Calculated properties

Calculations on initially bare Ru(0001), after adsorbing 4.0 I per nm² (0.76 nm² cell) with r2SCAN+rVV10 yield a broken back-bond count per simulation cell of 0.

Calculations on a free-standing 0.55 nm diameter [110] nanowire of W2N (I41/amd) (12 atoms per repeat, as W8N4) with RPBE on rescaled r2SCAN geometries (remark: not checked against measurements; partly reconstructed from the ideal cut) yield an excess energy with respect to bulk at 0 K of 1.264 eV atom⁻¹ and an effective surface energy γ_eff at 0 K (excess energy per nominal area) of 2.27 J/m².

With harmonic transition-state theory on optB88-vdW//rev-vdW-DF2, we obtain for Nb(CH3)3Cl2* + H* → Nb(CH3)2Cl2* + CH4* on NbSi2(10-12) (Si termination, precovered with 9.8 H per nm²) (1.53 nm² cell) (remark: the same calculation in rev-vdW-DF2 missed its lab check on clean surfaces' barriers; the layer rearranges into a higher form than its reference, and a lower one may exist; may be too fast, as any rise to the separated fragments isn't counted) a log10 of the forward reaction rate per site in s⁻¹ at unit coverages and 200 °C of 8.7, a log10 of the forward reaction rate per site in s⁻¹ at unit coverages and 300 °C of 9.6 and a log10 of the forward reaction rate per site in s⁻¹ at unit coverages and 400 °C of 10.2.

Calculations on the reaction cyclo[C(CH3)(NCH3)N(CH3)SiH]* → SiHC(CH3)(NCH3)2* on Ni(111) with rev-vdW-DF2 (remark: this method missed its lab check; only an estimate, as no saddle converged; further bonds break past the saddle) yield an energy barrier for the surface reaction from the adsorbed initial state of 1.73 eV.

Calculations on interstitial O near the interface of monoclinic HfO2(001) on amorphous SiO2 (5.5 Å into the amorphous SiO2 from interface 1, bonded to 1 O at charge +2, bonded to 2 Si at charge -2) with HSE06 hybrid DFT (remark: one site in one model; its depth differs with its charge) yield a net spin magnetic moment in charge state -2 of 0.00 Bohr magnetons, a distance from the O atom to its nearest bonded neighbor, Si, in the -2 charge state of 1.618 Å and an IAO-based partial atomic charge on O at total charge -2 of -0.93 e.

Calculations on the aqueous-phase hydrolysis of the Al-N linkage by water in the Al(OH)2(H2O)-NHAl(OH)2(H2O) cluster representing AlN (3 further explicit waters, in pure water, hydrolysis) with ωB97M-V/SMD//B3LYP-D4 (remark: this method missed its lab check; the change with temperature is unreliable; the metal has fewer neighbors than in many solids, so may react far more easily than its film; the metal may hold too few waters; ωB97M-V's barriers on metals are below measured ones; forms with a further bridge, which can be much lower, were left out) yield a log10 of the per-bond transition state theory rate in s⁻¹ at 80 °C in pure H2O of 4.4 and a log10 of the per-bond transition state theory rate in s⁻¹ at 160 °C in pure H2O of 4.6.

Calculations on Ru_Al in zincblende aluminum phosphide (F-43m, No. 216) (charge +1, no free-carrier scattering, 1e20 defects/cm³) with PBEsol (partly with r2SCAN force constants) + T-matrix and Boltzmann transport (remark: the same calculation in r2SCAN missed its lab check on dopants that give free carriers; the defect's scattering is probably a little low) yield a lattice thermal conductivity at room temperature with defect scattering from force-constant changes only of 69.6 W/(m·K).

Calculations on a Zn atom (with a share of the trapped electrons; neighbours O at 1.88, 2.09 and 2.23 Å; nearest metal Ga at 2.34 Å; 1.87 Å from the defect) at an O vacancy (charge 0; the missing O was bonded to 2 Ga and 1 Zn; nearest metals Ga at 1.4 Å, Zn at 1.9 Å, Ga at 2.0 Å, Ga at 3.3 Å and Ga at 3.4 Å) in amorphous oxide of Ga and Zn in the atomic ratio 1:1 with r2SCAN meta-GGA (remark: a learned potential made the glass) yield a change in atomic-sphere s occupancy Δn_s (same atom, with the defect minus without) of 0.12.